Formula	Space group	Case	Functional	Result
rhombohedral Y₂SiCl₂	#166	(0001) face	r2SCAN+D4	surface energy per unit area 0.1 J m⁻²
tetragonal Ti₄TaC₄	#87	-	linear response in r2SCAN	electron-phonon coupling strength 0.47
monoclinic Cu₂Al₂TeSe₃	#5	-	derived from AMSET without the carriers' screening of phonons (r2SCAN's bands fitted to HSE06's, with spin-orbit coupling), and from the phonons' Boltzmann equation (r2SCAN)	figure of merit zT at 600 K and optimal electron doping, with κ_l scaled from its 300 K value 0.147
tetragonal CsRh₂As₂	#139	-	r2SCAN+rVV10	transport spin polarization (negative if minority spins dominate) 0.00 %; root-mean-square Fermi speed ⟨v_F²⟩^(1/2) 5.98 10⁵ m/s; smallest principal plasma frequency 1.45 eV; ρλ product 27.0 10⁻¹⁶ Ω m²; minimum ρλ over the transport axes 19.3 10⁻¹⁶ Ω m²; worst-axis ρλ product 137.1 10⁻¹⁶ Ω m²